formula  symmetry  case  method  remark  result
α-quartz SiO2(0001) with 9.7 F per nm², after adsorption of 2.8 HF per nm²  -  1.44 nm² cell  r²SCAN+rVV10  a rebuilt layer, which a real surface needn't reach  mean Bader charge (added F bonded to 1 Si) -0.86 e; mean F-Si bond length (added F bonded to 1 Si) 1.569 Å
a-InGaZnO (In:Ga:Zn = 1:1:2)  -  O atom (bonded to 1 Ga and 2 Zn at 1.82 to 1.95 Å), defect-free, quenched sample 8  r²SCAN with semicore states  such values missed their lab check; a learned potential made the glass; the sign means little, as η is near 1  quadrupole coupling C_Q of ¹⁷O 4.78 MHz
C on O's site with added H near the interface of amorphous Al2O3 on amorphous InGa3Zn2O8  -  5.9 Å into the amorphous InGa3Zn2O8 from interface 1  HISS  one site in one model; the glass itself may hold the carrier; the passivant doesn't stay bonded at the defect; includes a wider rearrangement of the stack; an unsure charge correction; the same calculation in HSE06 missed its lab check  transition level above valence band of amorphous InGa3Zn2O8 (+5/+1) 3.78 eV
HfSiO4  I41/amd  Si on Hf's site next to Ti on Hf's site, in its lowest form at each charge  DD-r²SCAN  the supercell may bias an open shell's anisotropy; not checked against measurements  slope of the formation energy with tensile biaxial strain in the (001) plane (charge -1, Fermi level at the valence band top) 393 meV/%; slope of the formation energy with tensile strain under uniaxial stress along [100] (charge -1, Fermi level at the valence band top, minimum over orientations) 125 meV/%; slope of the formation energy with tensile strain under uniaxial stress along [100] (charge -1, Fermi level at the valence band top, maximum over orientations) 248 meV/%
amorphous In-Ga-Zn oxide (In:Ga:Zn = 2:1:3)  -  O atom (bonded to 3 In and 1 Ga; 2.83 Å from the defect) at an O vacancy holding one H (charge -1; as H on metal; the missing O was bonded to 2 In, 1 Ga and 1 Zn; nearest metals In at 2.0 Å, In at 2.2 Å, Zn at 2.5 Å, Ga at 3.0 Å and Zn at 3.1 Å)  LAK on r²SCAN geometries  such values missed their lab check; a learned potential made the glass; metals trap two of the electrons, and in HSE06 such forms are almost never as stable as charge +1; the sign means little, as η is near 1  quadrupole coupling C_Q of ¹⁷O 3.00 MHz
a rearranged form of bare C54-TiSi2(001), after adsorbing 0.6 I per nm²  -  1.57 nm² cell  r²SCAN+rVV10  from a provisional projection  mean ICOHP of the intact back bonds to Si, Ti before the modification (surface Ti bonded to 1 I of the added atoms) -1.87 eV; mean ICOHP of the intact back bonds to Si, Ti after the modification (surface Ti bonded to 1 I of the added atoms) -1.72 eV
tetragonal strontium titanate  -  Co at the Ti position (Co(Ti)), charge +1, spin 1, about C1 symmetry, nucleus: O with 1 Co at 1.76 Å, 1 Ti at 2.25 Å and 4 Sr at 2.68 to 2.81 Å, 1.76 Å from the atom with the most spin  PBEsol on HSE06 geometries  a lower, rearranged state exists; some of the distortion may be the host's own  isotropic ¹⁷O hyperfine coupling a -6.37 MHz; axial ¹⁷O hyperfine coupling b (A∥ = a + 2b) 13.6 MHz; quadrupole coupling eQVzz/h of ¹⁷O -3.99 MHz; net spin on the atom (in its Voronoi cell) 0.338 electrons
the aqueous cleavage of the Si-N bond of Si(OH)3-NHSiH3 (a cluster model of silicon nitride) by OH⁻  -  6 further explicit waters, etchant at 1 mol/L, associative path  ωB97M-V/SMD//B3LYP-D4  this method missed its lab check; ωB97M-V's Si-N barriers are far below those from measured etch rates  Gibbs energy barrier at 25 °C (largest rise from the reactants or any minimum reached first) 63.6 kJ/mol; log10 of the Eyring rate per bond in s⁻¹ (25 °C, 1 mol/L of etchant) 1.7; log10 of the second-order Eyring rate constant per bond in L mol⁻¹ s⁻¹ (25 °C, dilute limit) 5.4
a-InGaZnO (In:Ga:Zn = 2:3:1)  -  O atom (of a hydroxyl; neighbours Ga at 2.00 Å (which has 4 O), In at 2.28 Å (5 O), Zn at 2.37 Å (5 O); H at 0.974 Å; 0.97 Å from the defect) at interstitial H (charge +1; as a hydroxyl; nearest metals Ga at 2.4 Å, Zn at 2.8 Å, In at 2.8 Å, In at 3.4 Å and In at 3.5 Å), 1 eV broadening, energy scale calibrated to ZnO's measured peak  r²SCAN with half a core hole  not checked against measurements; a learned potential made the glass  peak cross-section of the O K-edge absorption (the only peak) 1.31 Mb
gaseous CdF  -  name: cadmium monofluoride  binary-encounter-Bethe (BEB) theory on Hartree-Fock orbitals with an ωB97M-V threshold  this method missed its lab check  peak total electron-impact ionization cross section 5.16 Å²
theta-Al2O3  C2/m  N on O's site next to interstitial H, charge -1, spin 1/2, on the O site with 3 Al at a mean 1.83 Å, about Cs symmetry, nucleus: Al with 6 O at 1.82 to 2.01 Å, 4.1 Å from the atom with the most spin, mean of 2 alike  HSE  this charge is never the stable one; the isotropic part lacks core polarization  principal ²⁷Al hyperfine value (smallest in size) 38.5 MHz; principal ²⁷Al hyperfine value (middle in size) 38.5 MHz; principal ²⁷Al hyperfine value (largest in size) 42.4 MHz
a-InZnO (In:Zn = 1:5)  -  Zn atom (bonded to 3 O; to 4 O without the defect; 2.22 Å from the defect) at an O vacancy (charge +2; the missing O was bonded to 4 Zn; nearest metals Zn at 1.9 Å, Zn at 2.2 Å, Zn at 2.5 Å, Zn at 2.5 Å and Zn at 3.3 Å)  r²SCAN  not checked against measurements; a learned potential made the glass; without the cell's charged background, about 0.2 eV higher per unit of positive charge; with the core hole its sign may differ  initial-state Zn 1s binding-energy shift (relative to its element's mean in the defect-free film) 1.16 eV; initial-state Zn 1s binding-energy shift (relative to the same atom without the defect) 0.83 eV
C vacancy near the SiO2 interface on both polar faces of 4H-SiC (model 3)  -  3.2 Å into the 4H-SiC from interface 2, the C face, (000-1), of 4H-SiC against SiO2, at a site bonded to 4 Si  TASK  one site in one model; includes a wider rearrangement of the stack; the carrier is trapped on other atoms nearby; involves a charge that breaks a bond of the interface's own; the same calculation in HSE06 missed its lab check  effective correlation energy U (charge -1) -0.20 eV
tungsten disilicide  No. 139  substrate-free layer, 1.14 nm thick, parallel to the (110) plane, 5 atomic layers, with 5.6 F atoms/nm² adsorbed in an ordered layer on the top face  r²SCAN  magnetic here, unlike the bulk, perhaps spuriously; functionals differ widely on its moments  largest atomic magnetic moment 0.14 μB; lowest atomic magnetic moment (negative if opposed to the largest) 0.00 μB; net sum of the atomic magnetic moments (per 16-atom cell) 0.21 μB
B interstitial defect near the interface between SiO2 and the underlying Si3N4  -  1.1 Å into the amorphous Si3N4 from interface 2, bonded to 1 N + 2 O at charge +3, bonded to 1 N + 1 O + 1 Si at charge -1, Fermi level at the VBM of amorphous Si3N4, against α-rhombohedral B  r²SCAN  one site in one model; not checked against measurements  formation energy (charge +1) 0.88 eV
cleavage of the Si-C bond in Si(OH)3-CH2F by aqueous HF, a cluster model for as-deposited and plasma-treated low-k dielectrics  -  3 further explicit waters, etchant at 1 mol/L, associative path  r²SCAN-D4/SMD//B3LYP-D4  this method missed its lab check; the change with temperature is unreliable  log10 of the Eyring rate per bond in s⁻¹ (80 °C, 1 mol/L of etchant) -8.3